{"formula": "Pt5Al (10-10)", "sg": "P-62m, #189", "case": "16.6 Å thick layer", "xc": "TASK", "work function φ [eV]": 5.0}
{"formula": "V3C2", "sg": "Cmcm", "case": "(010) surface, 9.3 Å film", "xc": "r²SCAN+rVV10", "work function φ [eV]": 4.8}